Q: What does HSE06 ΔSCF on r²SCAN+rVV10 geometries give for an I atom (bonded to Ti; one of 2 alike) of intact adsorbed TiI4 on a-SiO2 (4.1 OH/nm²) (adsorption density 0.69 nm⁻²) (remark: not checked against measurements; one small patch, and a learned potential made the glass; the surface is metastable, as it has a lower form)?
A: The core-level I 3d5/2 binding-energy shift (relative to I bonded to Ti in gaseous titanium tetraiodide) is -2.02 eV.

Q: What does r²SCAN ΔSCF on r²SCAN+rVV10 geometries give for an I atom (in ISi; bonded to Si) of reacted SiI4 (split into ISi (on Cu) and 3 × I (on Cu)) on clean Cu(111) (adsorption density 1.14 nm⁻²) (remark: not checked against measurements; other products may be lower; a charge-transfer final state, so the main line may lie higher)?
A: The core-level I 3d5/2 binding-energy shift (relative to I bonded to Si in gaseous SiI4, after adding the adsorbate-free surface's work function) is -2.08 eV and the final-state (screening) part of the I 3d5/2 shift (relative to I bonded to Si in gaseous SiI4, after adding the adsorbate-free surface's work function) is -2.23 eV.